Computed values

We ran r²SCAN+rVV10 on C<sub>16</sub>H<sub>14</sub>FeN<sub>2</sub>O<sub>4</sub>S in P-1 and found that its d<sub>NN</sub>(H–C) is 1.08 Å, its d<sub>NN</sub>(H–O) is 1.08 Å, its d<sub>NN</sub>(C–O) is 1.15 Å, its d<sub>NN</sub>(N–C) is 1.34 Å, its d<sub>NN</sub>(C–S) is 1.75 Å and its d<sub>NN</sub>(Fe–C) is 1.75 Å.

We ran r2SCAN on RbSrCoH<sub>6</sub> in F-43m and found that its d<sub>NN</sub>(Co–H) is 1.55 Å, its d<sub>NN</sub>(Rb–H) is 2.76 Å and its d<sub>NN</sub>(Sr–H) is 2.76 Å.

When Li<sub>2</sub>ThSnCl<sub>8</sub> in P-1 is calculated with r²SCAN+rVV10, the d<sub>NN</sub>(Li–Cl) is 2.32 Å, the d<sub>NN</sub>(Th–Cl) is 2.66 Å and the d<sub>NN</sub>(Sn–Cl) is 2.76 Å.

We ran r2SCAN on Pa<sub>2</sub>NHSe<sub>2</sub> in Ibam and found that its d<sub>NN</sub>(Pa–N) is 2.30 Å, its d<sub>NN</sub>(Pa–H) is 2.45 Å and its d<sub>NN</sub>(Pa–Se) is 2.96 Å.

We ran r2SCAN on Ca<sub>2</sub>Ni<sub>4</sub>GeSb<sub>3</sub> in P-4m2 and found that its d<sub>NN</sub>(Ni–Ge) is 2.47 Å, its d<sub>NN</sub>(Ni–Sb) is 2.47 Å and its d<sub>NN</sub>(Ca–Sb) is 3.26 Å.

We ran r2SCAN on Y<sub>3</sub>Ga<sub>2</sub>Si<sub>3</sub> in Cmcm and found that its nearest-neighbour Si–Si distance is 2.30 Å, its d<sub>NN</sub>(Ga–Si) is 2.40 Å, its d<sub>NN</sub>(Y–Si) is 2.91 Å and its d<sub>NN</sub>(Y–Ga) is 2.94 Å.

When K<sub>3</sub>Ac<sub>3</sub>PuSe<sub>8</sub> in R-3m is calculated with r²SCAN+rVV10, the d<sub>NN</sub>(Pu–Se) is 2.86 Å, the d<sub>NN</sub>(Ac–Se) is 3.10 Å and the d<sub>NN</sub>(K–Se) is 3.33 Å.

When Ba<sub>2</sub>Zn<sub>6</sub>Sn<sub>3</sub> in P-62m is calculated with r2SCAN, the nearest-neighbour Zn–Zn distance is 2.50 Å, the d<sub>NN</sub>(Zn–Sn) is 2.71 Å and the d<sub>NN</sub>(Ba–Sn) is 3.53 Å.